Calculations on MgSc2S4 (magnesium scandium sulfide) [Pbam, No. 55] with r2SCAN yield a density of 2.98 g/cm³, an energy above competing phases of 144 meV/atom and a cohesive energy of 5.00 eV/atom.
With PBEsol, we obtain for the (111) surface of NiPd2Cu [P4/mmm] a surface energy of 1.77 J/m2.
With r2SCAN, we obtain for ScAlSiO5 [Pnma] a net moment of 0.00 μB/atom.
With r2SCAN, we obtain for the (10-11) surface of Ca7Ni13 [P-6m2, No. 187] a surface energy of 1.18 J/m2.
With r2SCAN+rVV10, we obtain for ScZrF7 [Cmcm] a volume of 15.5 Å³/atom.
With r2SCAN+U, we obtain for DyV2O4 [I41md] (remark: 4f moments left out) a largest atomic moment of 1.86 μB, a magnetisation of 0.00 T and a lead of parallel spins over the best other order of -36 meV per magnetic atom.
With r2SCAN, we obtain for WB5 (tungsten pentaboride) [Pmmn, No. 59] (non-spin-polarized) a density of 8.02 g/cm³, a cohesive energy of 6.67 eV/atom and a states at Fermi level of 0.134 per eV per atom.
With r2SCAN, we obtain for Li4NbO5 [P1, No. 1] a bulk modulus of 86 GPa.
With r2SCAN, we obtain for VCrGaN [P63mc, No. 186] a density of 6.62 g/cm³, an energy above competing phases of 85 meV/atom, a cohesive energy of 4.60 eV/atom and a states at Fermi level of 0.39 per eV per atom.
Calculations on Ru3Ge2 [R-3m, No. 166] with r2SCAN yield a volume of 14.1 Å³/atom.
With DD-RSH-CAM, we obtain for BeP2O6 (beryllium polyphosphate) [I-42d, No. 122] a calculated excess of the least direct gap over the band gap by DD-RSH-CAM of 0.00 eV.
With r2SCAN, we obtain for Na2ZnGe [P63/mmc, No. 194] a bulk modulus of 31 GPa.